splitting of the silicon model compound SiH<sub>2</sub>(OH)-SiF<sub>3</sub> at the Si-Si bond by the F⁻ anion in water, 1 M etchant, 3 more waters treated explicitly, associative channel; PBE0-D3(BJ)/SMD//B3LYP-D4 (remark: this method missed its lab check; no saddle was found, so a constrained structure stands in for it; in ωB97M-V/SMD it lies below a neighboring minimum, so is no barrier from that side); ΔG(TS3, Si–O formation) vs. separated reactants at 25 °C: 15.5 kJ/mol
sinoite (disilicon dinitride oxide), fluorine incorporated on the oxygen sublattice neighboring fluorine incorporated on the oxygen sublattice, charge 0, C1 symmetry, atom: the defect's F with the longer distance to its nearest Si, with 2 Si as neighbours; r²SCAN; Si-F-Si angle: 151 °
α-cristobalite SiO2(101) with 4.9 single silanols per nm², etch step (*O)3Si(CH3) + H2O(g) → (*O)2Si(CH3)(OH) + *OH (H2O breaking the Si-O back bond), 1.63 nm² cell; RPBE//r2SCAN+rVV10 (remark: r2SCAN+rVV10 missed its lab check on barriers); E<sub>act</sub> (adsorbed reactants → TS): 2.15 eV; ΔE<sub>TS</sub> vs. isolated reactants: 1.89 eV; reverse activation energy: 1.49 eV
amorphous In-Ga-Zn-O (In:Ga:Zn = 3:1:1), In atom (bonded to 6 O; 3.72 Å from the defect) at an O vacancy (charge 0; the missing O was bonded to 3 In; nearest metals In at 1.7 Å, In at 1.8 Å, In at 2.2 Å, In at 3.2 Å and Ga at 3.6 Å); HSE06 on r2SCAN geometries (remark: such values missed their lab check, which had only other elements; a learned potential made the glass); ¹¹⁵In NQCC (C_Q): -292 MHz
pair of neutral Mg and Pd atoms in vacuum, lowest-energy state found, separate α and β spatial orbitals; scalar-relativistic r2SCAN; difference between the numbers of majority- and minority-spin electrons at 1.3 Å: 0.00; difference between the numbers of majority- and minority-spin electrons at 1.4 Å: 0.00; difference between the numbers of majority- and minority-spin electrons at 1.5 Å: 0.00; difference between the numbers of majority- and minority-spin electrons at 1.6 Å: 0.00; difference between the numbers of majority- and minority-spin electrons at 1.8 Å: 0.00; difference between the numbers of majority- and minority-spin electrons at 2 Å: 0.00
charge-compensated wurtzite Al<sub>0.83</sub>Sc<sub>0.17</sub>N with 4.17% of the cation sites and 4.17% of the N sites vacant, no applied stress, one quasirandom Al<sub>38</sub>Sc<sub>8</sub>N<sub>46</sub> supercell, single-domain homogeneous reversal by way of the h-BN-type structure; HSE06 on r2SCAN+rVV10 geometries; calculated band gap E<sub>g</sub> (at the transition state): 2.13 eV
the gas-phase addition MoOCl4 + N2H4 → Mo(NH2NH)(OH)Cl4; CCSD(T)//ωB97X-D3(BJ) (remark: not checked against measurements; its basis overbinds saddles with such heavy atoms, so the barrier is probably too low); activation enthalpy at 298 K relative to the separated reactants on the singlet surface: 35.9 kJ/mol
gaseous NbF⁻, quartet, anion of: niobium monofluoride; ωB97X-D3(BJ) (remark: a ground state's spin is unsure); Hirshfeld atomic charge of Nb: -0.62 e; Hirshfeld atomic charge of F: -0.38 e; Hirshfeld atomic spin population of niobium: 2.95; Hirshfeld atomic spin population of fluorine: 0.05
reaction of CH<sub>3</sub>C(O)OOH with SiH<sub>2</sub>(GeH<sub>3</sub>)<sub>2</sub> in water to give CH<sub>3</sub>COOH and SiH(OH)(GeH<sub>3</sub>)<sub>2</sub>, 1 molar in pure water, molecules treated as undissociated, explicit solvent omitted; ωB97M-V/C-PCM//B3LYP-D4 (remark: checked against only a few measurements); reaction free energy at 25 °C: -400.6 kJ/mol
gas-phase reaction V(tBu)4 → V(tBu)3 + tBu; a collision-limit estimate on r2SCAN-D4//PBE0-D3(BJ) (remark: not checked against measurements); common logarithm of an upper bound on the high-pressure-limit rate constant in s⁻¹ at 200 °C: 7.7; common logarithm of an upper bound on the high-pressure-limit rate constant in s⁻¹ at 300 °C: 10.0; common logarithm of an upper bound on the high-pressure-limit rate constant in s⁻¹ at 400 °C: 11.6
the gas-phase dissociative ionization e⁻ + C(OH) → C⁺ + OH + 2 e⁻; r2SCAN-D4//ωB97X-D3(BJ) (remark: not checked against measurements); thermodynamic energy threshold E<sub>thr</sub> at 0 K: 17.22 eV
amorphous In-Ga-Zn oxide (In:Ga:Zn = 5:1:6), O atom (bonded to 3 In and 2 Zn; to 3 In and 1 Zn without the defect; 2.37 Å from the defect) at an O vacancy (charge 0; the missing O was bonded to 2 In and 2 Zn; nearest metals Zn at 2.1 Å, In at 2.3 Å, Zn at 2.3 Å, In at 2.5 Å and Zn at 2.9 Å); r²SCAN (remark: such values missed their lab check; a learned potential made the glass; it may ionize in a larger cell); ¹⁷O quadrupolar coupling constant C_Q: 2.15 MHz; η<sub>Q</sub>: 0.65